Simulation summary

La on the Ti sublattice in amorphous HfO2/amorphous SiO2 between TiN(001) electrodes with 1.7 excess O per square nanometre, 0.6 Å from the electrode's outer plane at interface 1 (with the amorphous HfO2), at a site bonded to 5 N + 1 O, 8.6×10¹³ per cm²
functional: PBEsol
remark: one site in one model; not checked against measurements
formation energy at the electrode's Fermi level (against double hcp La and hcp Ti): 2.77 eV